Calculated properties

Crystal  Space group  System  Method  Energy relative to the ferromagnetic start [meV per Mn atom]
AlMnF5  Cmcm  spin-restricted  PBEsol  3215